Calculated properties

Formula, Theory, Remark, ΔE of reaction with adsorbates at infinite separation [eV]
reaction CH3C(C)CHC* + O* → CH2C(C)CHC* + OH* on the Ru(0001) surface, rev-vdW-DF2, not checked against measurements, 0.64
"on Mo(321), the step Mo(CH3C(CH2)(CH3)N)(a) → Mo(a) + CH3C(CH2)(CH3)N(a)", optB88-vdW//rev-vdW-DF2, this method puts whole depositions too far uphill, -0.18